{"formula": "substrate-free ZrO2 film 6 cation layers thick, cut parallel to the (101) plane of the tetragonal P42/nmc crystal", "case": "indexed on a 3.6 × 3.6 × 5.2 Å cell, bare, doped with 1 N for O and 1 F for O per 45 Å² cell, dopants in the outermost cation layer", "xc": "r²SCAN+rVV10", "remark": "not checked against measurements", "min. N–F dist. [Å]": 4.30, "mean Δ(bond vector) far from dopants [Å]": 0.01}